formula, symmetry, system, theory, work function [eV]
(110) AgAuYCa surface, F-43m, 10.1 Å thin film, rMS-RPBEl, 2.8